Calculations on a S atom occupying a N lattice site next to an O atom occupying a N lattice site in wurtzite AlN (charge +1, spin 1/2, about C1 symmetry, nucleus: Al with 2 N at 1.86 to 1.87 Å, 1 O at 1.97 Å and 1 S at 2.28 Å, with the most spin) with HSE06 hybrid DFT (remark: this charge is never the stable one; the isotropic part lacks core polarization) yield a smallest-magnitude principal value of the ²⁷Al hyperfine tensor of 381 MHz, an intermediate-magnitude principal component of A(²⁷Al) of 382 MHz and a largest-magnitude principal component of A(²⁷Al) of 473 MHz. Calculations on an O vacancy next to an O vacancy in theta-Al$_{2}$O$_{3}$ (C2/m) (charge +1, spin 1/2, on the O site with 3 Al at a mean 1.83 Å and the O site with 3 Al at a mean 1.79 Å, about C1 symmetry, nucleus: Al with 2 O at 1.78 to 1.81 Å, with the most spin) with HSE06 hybrid DFT (remark: this charge is never the stable one; the isotropic part lacks core polarization) yield a smallest-magnitude principal value of the ²⁷Al hyperfine tensor of -32.0 MHz, an intermediate-magnitude principal component of A(²⁷Al) of -41.8 MHz and a largest-magnitude principal component of A(²⁷Al) of 45.1 MHz.